Computed values

compound & symmetry & system & theory & dopant E_form (mid-gap Fermi level) [eV] \\
\hline
tetragonal As4 Be1 Si2 Zn1 & I4̄, no. 82 & B incorporated on the Si sublattice & the study of a defect (r2SCAN, against HSE06's band edges) & 0.51 \\
monoclinic Ge2 Se7 Sr3 & P2₁/c, no. 14 & Na incorporated on the Sr sublattice & the study of a defect (r2SCAN+rVV10, against HSE06's band edges, with one trapped carrier's self-interaction removed) & -0.20 \\
Mg2PN3 & Cmc21 & Li on Mg's site & the study of a defect (r2SCAN, against HSE06's band edges, with one trapped carrier's self-interaction removed) & -0.10 \\
alpha-Bi₂Ti₄O₁₁ & - & Al incorporated on the Ti sublattice & the study of a defect (r2SCAN, against HSE06's band edges) & 0.47 \\